DFT results

the reaction (MeCp)* + O* → cyclo[C(CH2)CHCHCHCH]* + OH* on Ru(0001)
functional: rev-vdW-DF2
remark: this method missed its lab check
transition-state energy relative to the separately adsorbed reactants: 1.25 eV

*NH2 + *O → *NH + *OH on Mo(321)
functional: RPBE//rev-vdW-DF2
transition-state energy relative to the separately adsorbed reactants: 1.27 eV